Simulation summary

1. CaCdF4 (P4/mmm): r²SCAN static permittivity 7.6
2. H$_{30}$Si$_{14}$C$_{6}$O$_{25}$ (#1): r²SCAN+rVV10 static permittivity 2.7